First-principles data

crystal  space group  system  method  calculated band gap [eV]
tetragonal W5Nb4  I4/mmm  +3.6% uniaxial strain along [110]  hybrid DFT (HSE06)  0.00
trigonal In3Cu4Ni  P3m1  -  DFT-PBEsol  0.00
monoclinic Ni3PdZr2HfSb4  Pm  +1.6% biaxial strain in the (001) plane  TPSS  0.00
Na2SrBe2F8  R-3m  -  hybrid DFT (HSE06)  9.34